Computed values

Task: estimate the r²SCAN+U result for brannerite-type copper metavanadate in C2/m (remark: without LO-TO splitting).
Answer: top optical phonon 949 cm⁻¹

Task: estimate the HSE06 result for tetragonal CaCdF4 in I4_1/amd.
Answer: calculated least direct gap 6.63 eV

Task: estimate the r2SCAN result for orthorhombic PbIn2O5 in Pnma.
Answer: density 8.14 g/cm³, energy above competing phases 118 meV/atom and cohesive energy 4.13 eV/atom

Q: What does r2SCAN give for the (103) tetragonal YCu2Si2 surface in I4/mmm?
A: The surface energy is 1.4 J/m².